Simulation summary

r²SCAN+rVV10, at 300 K with vibrations gives RbNa2Bi [Fm-3m, #225] a mean atomic volume at T = 300 K (r²SCAN, lattice vibrations included) of 32.51 Å³ per atom.
G0W0@r²SCAN gives HfTe3 [P21/m, #11] a quasiparticle band narrowing at the Fermi energy (G₀W₀ on top of r²SCAN) of -9 %, a G0W0 occupied bandwidth (r2SCAN starting point) of 6.03 eV and a G0W0 quasiparticle weight at the Fermi level (r2SCAN starting point) of 0.71.
r²SCAN gives Ti2VC3 [P63/mmc, #194] (spin-orbit: if heavy) a logarithmic moment ω_log of the Eliashberg spectral function at the r2SCAN level, after any spin-orbit correction of 33.8 meV, a clean-limit London penetration depth (r2SCAN, with any spin-orbit correction) of 86 nm, a ξ0 (clean limit, r2SCAN + any SOC correction) of 5 nm, a relative spread of the superconducting gap over the Fermi surface (r2SCAN, with any SOC correction) of 43 % and a r2SCAN λ⟨ω²⟩ with spin-orbit correction where applied of 2422 meV².
r²SCAN gives the (100) face of TiIr2Zn [Fm-3m, #225] a γ_surf of 2.85 J/m2.
HSE06 gives InTaNF3 [Cmc21, #36] a theoretical minimum direct band gap of 1.94 eV, a theoretical band gap with SOC of 1.93 eV, a density ρ of 4.81 g/cc and a formation energy ΔEcp relative to the most competing phases of 178 meV per atom.
r²SCAN predicts that the (110) face of ordered Mg0.75Hg0.25Te [P-43m, #215] has a γ_surf of 0.32 J/m2.
r²SCAN+U gives Ti3V2O11 [C2/c, #15] a G of 85 GPa and a Young modulus of 219 GPa.
r²SCAN+U predicts that HgV2O6 [Pbcn] has a heat of formation of -1.90 eV/atom.
HSE06 predicts that IrPtP3S [P21, #4] has a theoretical minimum direct band gap of 1.87 eV.
strained cells' levels (r²SCAN, without spin-orbit coupling) gives Mo4SiO8 [F-43m, #216] (temperature: 900, bands: hse06, carriers: electrons, doping: 19) an electron deformation potential of 1.1 eV.
HSE06+D3 predicts that HfS3 [P21/m, #11] (temperature: 300) has a HSE06 κph(300 K) along the crystallographic c axis from the Peierls–Boltzmann equation of 2.34 W/mK.
r²SCAN gives the (01-13) face of Mg2ZnN2 [P3m1, #156] (remark: may be polar) a γ_surf of 1.26 J/m2.
r²SCAN+U gives LiFe2GaRh2O8 [P212121] (remark: without scattering by spins) a κL along a at 300 K (BTE, r2SCAN+U) of 18.22 W/mK, a lattice thermal conductivity along the b axis at 300 K (BTE, r2SCAN+U) of 17.87 W/mK, a r²SCAN+U Boltzmann transport lattice thermal conductivity κ_lat along [001] at 300 K of 19.58 W/mK, a phonon thermal conductivity κph in the direction where it is highest, from the Boltzmann equation with r2SCAN+U at 300 K of 19.58 W/mK and an average lattice thermal conductivity of the isotopically pure crystal at 300 K (BTE, r2SCAN+U) of 18.62 W/mK.
HSE06 gives ordered Mg0.75Cd0.25Sb2 [P1, #1] a theoretical energy band gap of 1.46 eV.
Meep, on r²SCAN predicts that Bi2Nb10O7 [I4/mmm, #139] has a photomask dense-line image contrast of 93.8 % and a mask's best-focus shift between two pitches of 7.3 nm.
the Boltzmann equation for a metal (r²SCAN, scaled by Ziman's formula, with PBEsol's spin-orbit correction) predicts that CaIrAl [Pnma] (spin-orbit: if heavy) has a phonon-limited resistivity at 77 K from the Ziman formula (r2SCAN, including any spin-orbit correction) of 4.97 μΩ cm.
r²SCAN+rVV10 gives zircon-type ScPO4 a net spin moment of 0.00 μB per atom.
HSE06 predicts that NaMo2O4 [P-1, #2] (spin-restricted) has a volume per atom of 12.2 Å³ per atom.
When RuSi (phase not stated) is measured, the formation enthalpy is -67 kJ/mol, or -0.347 eV/atom (298 K). r²SCAN predicts that RuSi [P-6m2, #187] (spin-restricted) has a heat of formation of -0.51 eV/atom.
r²SCAN predicts that CsPt9CuSiAs2 [Amm2, #38] has a net spin moment of 0.00 μB per atom.
harmonic phonons in HSE06 (as a correction to r²SCAN's) gives TlPbZrTaO6 [R3m] (element: Zr) a HSE06 rms displacement of Zr along one axis at 0 K of 0.0333 angstrom and a HSE06 rms displacement of Zr along one axis at 298 K of 0.069 angstrom.
Measurements on CaSO4 (anhydrite, Cmcm) find a shear modulus of 29.3 GPa (single crystal, 298 K, isotropic average) and a Young's modulus of 87 GPa. r²SCAN+rVV10 gives CaSO4 [Pnma, #62] a G of 32 GPa and a Young modulus of 81 GPa.
Experimentally, MoSi2 (tetragonal, I4/mmm) has a density of 6.2 g/cm³ (293 K). r²SCAN predicts that MoSi2 [Cccm, #66] has a density ρ of 6.32 g/cc, a formation energy ΔEcp relative to the most competing phases of 26 meV per atom and a crystal binding energy relative to isolated atoms of 5.43 eV/atom.
r²SCAN gives ZnCoMn5N7 [Cm, #8] a density ρ of 6.56 g/cc, a formation energy ΔEcp relative to the most competing phases of 71 meV per atom, a crystal binding energy relative to isolated atoms of 4.35 eV/atom and a density of states at the Fermi level of 0.23 per eV per atom.